Relaxed structures from a DFT study of the reaction O-H* + O-Mg(EtCp)* → (O)2Mg* + EtCpH (later ligand exchange; following O-H* + Mg(EtCp)2 → O-Mg(EtCp)* + EtCpH; the grafted Mg is bonded to one O and one OH of the surface) on amorphous SiO2 with 4.1 OH per nm²

They can include metastable forms, forms that only their symmetry keeps from distorting, and reference structures, such as a clean host or a free molecule. Many lattices were held, and may come from another functional. Learned potentials proposed many of the starting structures, and made any amorphous part.

A slab (10 H, 1 Mg, 60 O and 29 Si atoms), relaxed in r2SCAN+rVV10 with the first 34 atoms held:
100
Lattice="12.0481 0 0 -0.1842 12.0409 0 0 0 27.5" pbc="T T F"
H 6.495 8.504 6
H 1.397 2.37 6.221
H 5.891 4.253 6.189
H 11.44 11.547 6.235
O 0.269 11.591 6.618
O 0.771 2.226 6.933
O 8.161 3.645 7.092
H 10.633 4.226 7.212
Si 6.606 3.958 7.436
Si 6.571 8.685 7.449
Si 0.771 0.764 7.654
O 7.192 10.182 7.743
H 2.94 4.14 7.884
Si 9.444 3.98 8.027
O 5.941 2.668 8.148
O 7.549 7.546 8.092
O 5.076 8.57 8.086
O 2.237 0.405 8.21
O 6.488 5.182 8.481
O 9.145 0.083 8.704
O 11.695 0.874 8.784
O 9.067 5.368 8.81
O 3.884 10.753 8.875
O 9.703 2.679 8.951
Si 7.654 6.183 8.968
Si 7.948 10.878 9
Si 3.326 0.06 9.347
Si 10.2 1.178 9.301
Si 4.285 9.267 9.312
O 8.806 9.659 9.647
O 2.968 8.441 9.835
O 6.863 11.426 10.101
O 5.329 9.28 10.562
O 2.308 11.819 10.685
Si 3.003 4.287 9.324
O 2.994 5.883 9.449
O 4.472 1.165 9.661
Si 5.353 2.521 9.66
O 4.377 3.753 9.991
O 1.804 3.547 10.128
O 7.33 6.382 10.547
Si 2.85 7.015 10.562
O 6.521 2.646 10.796
O 10.325 1.087 10.907
Si 9.2 9.487 11.215
O 1.405 6.782 11.261
O 10.676 10.029 11.507
O 11.75 3.244 11.56
O 4.143 7.011 11.558
O 9.035 7.952 11.628
O 9.045 3.19 11.724
Si 1.322 3.281 11.658
Si 7.088 11.482 11.714
Si 10.449 2.363 11.907
Si 4.98 8.378 11.908
Si 7.613 2.461 11.972
Si 7.715 7.074 11.957
Si 2.001 0.26 12.143
O 7.888 0.882 12.099
O 8.17 10.365 12.099
O 1.976 1.896 12.225
O 0.313 11.8 12.372
O 6.425 7.945 12.483
O 1.758 4.553 12.594
Si 1.185 6.082 12.714
O 5.829 11.288 12.715
Si 11.415 10.582 12.831
O 3.993 9.208 12.878
O 8.099 6.086 13.184
O 11.721 6.036 13.304
O 2.734 11.56 13.255
O 10.634 1.863 13.421
O 0.213 9.318 13.37
O 7.171 2.9 13.501
O 1.936 7.144 13.703
O 10.382 11.25 13.906
Si 3.341 10.224 13.962
Si 1.117 8.409 14.367
Si 5.875 11.362 14.366
Si 10.294 0.704 14.492
O 8.649 8.398 14.503
H 7.923 9.04 14.626
Si 8.417 6.822 14.702
O 6.142 0.861 14.823
O 8.711 0.903 14.84
Si 7.394 1.879 14.893
Mg 7.073 4.51 14.941
Si 11.436 6.256 14.916
O 2.261 9.432 14.885
O 4.524 10.714 14.934
O 7.118 10.51 14.974
O 9.862 6.211 15.148
H 7.914 11.041 15.117
O 0.081 7.681 15.388
O 7.247 6.246 15.585
O 0.102 5.027 15.704
O 11.216 0.841 15.807
O 7.366 2.98 16
H 11.214 1.676 16.282
H 0.58 5.238 16.509

A slab (10 H, 1 Mg, 60 O and 29 Si atoms), relaxed in r2SCAN+rVV10 with the first 34 atoms held:
100
Lattice="12.0481 0 0 -0.1842 12.0409 0 0 0 27.5" pbc="T T F"
H 6.495 8.504 6
H 1.397 2.37 6.221
H 5.891 4.253 6.189
H 11.44 11.547 6.235
O 0.269 11.591 6.618
O 0.771 2.226 6.933
O 8.161 3.645 7.092
H 10.633 4.226 7.212
Si 6.606 3.958 7.436
Si 6.571 8.685 7.449
Si 0.771 0.764 7.654
O 7.192 10.182 7.743
H 2.94 4.14 7.884
Si 9.444 3.98 8.027
O 5.941 2.668 8.148
O 7.549 7.546 8.092
O 5.076 8.57 8.086
O 2.237 0.405 8.21
O 6.488 5.182 8.481
O 9.145 0.083 8.704
O 11.695 0.874 8.784
O 9.067 5.368 8.81
O 3.884 10.753 8.875
O 9.703 2.679 8.951
Si 7.654 6.183 8.968
Si 7.948 10.878 9
Si 3.326 0.06 9.347
Si 10.2 1.178 9.301
Si 4.285 9.267 9.312
O 8.806 9.659 9.647
O 2.968 8.441 9.835
O 6.863 11.426 10.101
O 5.329 9.28 10.562
O 2.308 11.819 10.685
Si 2.998 4.28 9.327
O 2.983 5.877 9.455
O 4.475 1.165 9.663
Si 5.36 2.522 9.668
O 4.373 3.749 9.992
O 1.794 3.539 10.129
O 7.341 6.408 10.543
Si 2.857 7.014 10.564
O 6.525 2.662 10.811
O 10.306 1.071 10.906
Si 9.223 9.509 11.202
O 1.415 6.787 11.277
O 4.159 7.004 11.548
O 10.71 10.036 11.46
O 11.744 3.214 11.579
Si 1.316 3.265 11.659
O 9.053 7.982 11.651
Si 7.08 11.466 11.721
O 9.045 3.153 11.807
Si 10.452 2.316 11.944
Si 7.724 7.107 11.945
Si 4.979 8.382 11.908
Si 7.587 2.458 12.022
Si 2.018 0.258 12.149
O 7.833 0.875 12.131
O 8.209 10.39 12.09
O 1.991 1.892 12.228
O 0.332 11.795 12.383
O 6.43 7.959 12.488
O 1.758 4.541 12.591
Si 1.19 6.066 12.716
O 5.834 11.189 12.713
Si 11.428 10.577 12.801
O 3.959 9.181 12.87
O 8.135 6.113 13.154
O 11.72 6.008 13.304
O 0.198 9.287 13.336
O 2.752 11.559 13.257
O 10.701 1.763 13.427
O 7.113 2.897 13.545
O 1.923 7.12 13.729
O 10.365 11.179 13.883
Si 3.342 10.214 13.963
Si 1.105 8.405 14.352
Si 5.916 11.263 14.375
Si 10.264 0.629 14.503
O 8.54 8.345 14.597
Si 8.418 6.711 14.692
O 6.132 0.776 14.792
O 8.73 0.991 14.842
H 7.502 9.643 14.758
Si 7.347 1.82 14.923
Si 11.453 6.232 14.912
H 9.375 8.75 14.856
O 2.234 9.436 14.873
O 4.529 10.658 14.939
Mg 6.893 4.404 15.049
O 7.189 10.539 14.994
O 9.877 6.18 15.178
O 0.031 7.696 15.362
O 7.234 6.15 15.557
O 0.162 5.033 15.695
O 11.188 0.685 15.827
O 7.212 2.878 16.07
H 11.07 1.424 16.428
H 0.458 5.194 16.594

A slab (10 H, 1 Mg, 60 O and 29 Si atoms), relaxed in r2SCAN+rVV10 with the first 34 atoms held:
100
Lattice="12.0481 0 0 -0.1842 12.0409 0 0 0 27.5" pbc="T T F"
H 6.495 8.504 6
H 1.397 2.37 6.221
H 5.891 4.253 6.189
H 11.44 11.547 6.235
O 0.269 11.591 6.618
O 0.771 2.226 6.933
O 8.161 3.645 7.092
H 10.633 4.226 7.212
Si 6.606 3.958 7.436
Si 6.571 8.685 7.449
Si 0.771 0.764 7.654
O 7.192 10.182 7.743
H 2.94 4.14 7.884
Si 9.444 3.98 8.027
O 5.941 2.668 8.148
O 7.549 7.546 8.092
O 5.076 8.57 8.086
O 2.237 0.405 8.21
O 6.488 5.182 8.481
O 9.145 0.083 8.704
O 11.695 0.874 8.784
O 9.067 5.368 8.81
O 3.884 10.753 8.875
O 9.703 2.679 8.951
Si 7.654 6.183 8.968
Si 7.948 10.878 9
Si 3.326 0.06 9.347
Si 10.2 1.178 9.301
Si 4.285 9.267 9.312
O 8.806 9.659 9.647
O 2.968 8.441 9.835
O 6.863 11.426 10.101
O 5.329 9.28 10.562
O 2.308 11.819 10.685
Si 3.005 4.291 9.327
O 2.987 5.885 9.482
O 4.467 1.168 9.662
Si 5.358 2.524 9.666
O 4.376 3.755 9.984
O 1.805 3.547 10.132
O 7.276 6.478 10.503
Si 2.855 7.026 10.586
O 6.508 2.656 10.809
O 10.396 1.125 10.893
Si 9.15 9.473 11.237
O 1.426 6.79 11.322
O 11.741 3.33 11.572
O 4.13 7.052 11.598
O 10.625 9.99 11.593
O 9.036 3.205 11.716
Si 1.312 3.295 11.656
O 8.979 7.959 11.734
Si 7.093 11.533 11.713
O 8.019 0.89 11.905
Si 10.451 2.415 11.879
Si 4.978 8.412 11.932
Si 7.615 2.446 11.976
Si 7.638 7.067 11.957
Si 1.989 0.258 12.131
O 8.126 10.363 12.13
O 1.912 1.886 12.231
O 0.324 11.723 12.314
O 6.409 7.978 12.525
O 1.798 4.532 12.619
Si 1.255 6.065 12.768
Si 11.49 10.501 12.845
O 5.88 11.489 12.791
O 4.031 9.291 12.904
O 7.918 5.903 13
O 10.746 1.776 13.339
O 2.692 11.589 13.283
O 11.806 6.011 13.38
O 0.28 9.221 13.353
O 7.136 2.7 13.502
O 2.03 7.102 13.766
Si 3.359 10.283 13.994
O 10.623 11.191 14.074
O 9.702 4.371 14.247
Si 10.265 0.645 14.366
Si 8.686 5.585 14.392
Si 1.191 8.362 14.397
H 7.775 10.167 14.374
O 8.689 0.69 14.517
Si 5.918 11.403 14.459
O 9.689 6.869 14.768
Si 7.525 1.831 14.859
Si 11.222 6.396 14.858
O 2.287 9.442 14.908
O 7.012 10.319 14.94
O 4.487 10.857 14.975
O 6.257 0.842 15.112
O 0.137 7.632 15.418
O 7.63 5.446 15.617
O 10.832 1.347 15.806
Mg 9.937 3.313 15.759
H 7.457 4.517 15.86
O 8.099 2.736 16.024
O 11.431 5.161 16.008
H 11.74 1.148 16.058
H 0.008 5.426 16.693

A slab (10 H, 1 Mg, 60 O and 29 Si atoms), relaxed in r2SCAN+rVV10 with the first 34 atoms held:
100
Lattice="12.0481 0 0 -0.1842 12.0409 0 0 0 27.5" pbc="T T F"
H 6.495 8.504 6
H 1.397 2.37 6.221
H 5.891 4.253 6.189
H 11.44 11.547 6.236
O 0.269 11.59 6.618
O 0.771 2.226 6.933
O 8.161 3.645 7.092
H 10.634 4.226 7.212
Si 6.606 3.958 7.436
Si 6.571 8.685 7.449
Si 0.771 0.764 7.654
O 7.192 10.182 7.744
H 2.94 4.14 7.884
Si 9.444 3.98 8.027
O 5.941 2.668 8.148
O 7.549 7.546 8.092
O 5.076 8.57 8.086
O 2.237 0.405 8.21
O 6.488 5.182 8.481
O 9.145 0.083 8.704
O 11.695 0.874 8.784
O 9.067 5.368 8.81
O 3.884 10.753 8.875
O 9.703 2.679 8.951
Si 7.654 6.183 8.968
Si 7.948 10.878 9
Si 3.326 0.06 9.346
Si 10.2 1.178 9.301
Si 4.285 9.267 9.312
O 8.806 9.659 9.647
O 2.968 8.441 9.835
O 6.863 11.426 10.101
O 5.329 9.28 10.562
O 2.308 11.819 10.685
Si 3.003 4.287 9.325
O 2.994 5.883 9.45
O 4.472 1.165 9.661
Si 5.354 2.521 9.661
O 4.376 3.752 9.992
O 1.802 3.548 10.129
O 7.331 6.385 10.546
Si 2.852 7.015 10.563
O 6.518 2.647 10.802
O 10.324 1.085 10.907
Si 9.202 9.489 11.214
O 1.407 6.781 11.262
O 10.679 10.03 11.503
O 11.75 3.24 11.564
O 4.145 7.01 11.558
O 9.037 7.954 11.627
O 9.043 3.188 11.727
Si 1.322 3.28 11.658
Si 7.089 11.481 11.714
Si 10.447 2.36 11.909
Si 4.981 8.378 11.908
Si 7.61 2.461 11.978
Si 7.717 7.078 11.956
Si 2.002 0.26 12.144
O 7.884 0.881 12.101
O 8.175 10.369 12.098
O 1.978 1.896 12.226
O 0.315 11.801 12.373
O 6.426 7.948 12.483
O 1.759 4.551 12.595
Si 1.186 6.08 12.714
O 5.83 11.281 12.715
Si 11.418 10.581 12.828
O 3.99 9.206 12.877
O 8.103 6.088 13.18
O 11.721 6.033 13.303
O 2.736 11.56 13.256
O 10.631 1.857 13.422
O 0.218 9.315 13.363
O 7.174 2.895 13.511
O 1.936 7.141 13.706
O 10.385 11.243 13.906
Si 3.339 10.222 13.961
Si 1.116 8.408 14.365
Si 5.875 11.352 14.366
Si 10.295 0.696 14.492
O 8.649 8.393 14.507
H 7.922 9.033 14.627
Si 8.416 6.816 14.698
O 6.142 0.851 14.824
O 8.712 0.888 14.841
Si 7.396 1.864 14.897
Si 11.435 6.256 14.914
O 2.259 9.431 14.885
O 4.524 10.706 14.934
Mg 7.069 4.494 14.97
O 7.117 10.5 14.976
H 7.915 11.03 15.115
O 9.862 6.207 15.151
O 0.077 7.682 15.385
O 7.248 6.238 15.584
O 0.108 5.029 15.7
O 11.218 0.836 15.806
O 7.367 2.956 16.014
H 11.223 1.676 16.273
H 0.536 5.233 16.534

A slab (10 H, 1 Mg, 60 O and 29 Si atoms), relaxed in r2SCAN+rVV10 with the first 34 atoms held:
100
Lattice="12.0481 0 0 -0.1842 12.0409 0 0 0 27.5" pbc="T T F"
H 6.495 8.504 6
H 1.397 2.37 6.221
H 5.891 4.253 6.189
H 11.44 11.547 6.235
O 0.269 11.591 6.618
O 0.771 2.226 6.933
O 8.161 3.645 7.092
H 10.633 4.226 7.212
Si 6.606 3.958 7.436
Si 6.571 8.685 7.449
Si 0.771 0.764 7.654
O 7.192 10.182 7.743
H 2.94 4.14 7.884
Si 9.444 3.98 8.027
O 5.941 2.668 8.148
O 7.549 7.546 8.092
O 5.076 8.57 8.086
O 2.237 0.405 8.21
O 6.488 5.182 8.481
O 9.145 0.083 8.704
O 11.695 0.874 8.784
O 9.067 5.368 8.81
O 3.884 10.753 8.875
O 9.703 2.679 8.951
Si 7.654 6.183 8.968
Si 7.948 10.878 9
Si 3.326 0.06 9.347
Si 10.2 1.178 9.301
Si 4.285 9.267 9.312
O 8.806 9.659 9.647
O 2.968 8.441 9.835
O 6.863 11.426 10.101
O 5.329 9.28 10.562
O 2.308 11.819 10.685
Si 3.008 4.298 9.332
O 3.014 5.894 9.464
O 4.472 1.162 9.659
Si 5.359 2.515 9.663
O 4.375 3.743 9.993
O 1.795 3.608 10.163
O 7.312 6.459 10.517
Si 2.855 7.023 10.578
O 6.527 2.614 10.797
O 10.332 1.095 10.904
Si 9.199 9.48 11.213
O 1.414 6.798 11.288
O 10.675 10.036 11.478
O 11.719 3.269 11.563
O 4.143 7.024 11.58
Si 1.287 3.321 11.679
O 9.022 7.97 11.725
Si 7.093 11.482 11.707
O 9.023 3.166 11.795
Si 10.44 2.355 11.93
Si 4.983 8.391 11.917
Si 7.589 2.427 12.007
Si 7.688 7.071 11.958
Si 2.012 0.296 12.138
O 7.94 0.852 12.075
O 8.163 10.348 12.109
O 1.968 1.934 12.222
O 0.322 11.833 12.361
O 6.422 7.953 12.514
O 1.672 4.585 12.659
O 5.843 11.297 12.714
Si 1.151 6.138 12.753
Si 11.425 10.611 12.789
O 3.983 9.242 12.859
O 8.039 5.928 13.021
O 11.682 6.199 13.326
O 0.263 9.36 13.298
O 2.763 11.621 13.258
O 10.716 1.81 13.414
O 7.04 2.762 13.503
O 1.939 7.18 13.741
O 10.355 11.23 13.863
Si 3.37 10.275 13.95
H 7.878 10.126 14.242
Si 1.146 8.49 14.348
Si 5.95 11.256 14.369
Si 10.279 0.683 14.486
Si 8.479 5.864 14.592
O 9.673 6.948 14.844
O 6.184 0.724 14.928
O 8.747 1.049 14.864
Si 7.331 1.848 14.866
O 9.23 4.41 14.854
Si 11.249 6.582 14.882
O 2.275 9.51 14.878
O 7.176 10.341 14.867
O 4.56 10.684 14.943
H 8.736 3.791 15.418
O 0.078 7.865 15.393
O 7.202 6.034 15.529
H 10.986 4.631 15.723
O 11.214 0.739 15.807
O 11.607 5.359 15.883
Mg 6.389 4.491 16.014
O 7.206 2.857 16.097
H 11.053 1.434 16.448
